Computed values

According to DFT (r2SCAN), a native silicon interstitial (Si_{i}) in Ir3Si2 [P-3m1] (remark: sensitive to the k-mesh) has a binding energy of a single interstitial Si atom of -0.27 eV.

At the DFT (r2SCAN) level, interstitial Si in Hf2GeN [P63/mmc] shows a binding energy of a single interstitial Si atom of -1.48 eV, an effective volume of one added silicon atom of 12.1 Å³ and a ΔM_tot of the cell on adding one Si atom of 0.00 μB.

At the DFT (r2SCAN) level, the silicon interstitial (Si_{i}) in 6H-perovskite Ba3CaRu2O9 shows a binding energy of a single interstitial Si atom of 0.47 eV, an effective volume of one added silicon atom of 27.4 Å³ and a ΔM_tot of the cell on adding one Si atom of 0.00 μB.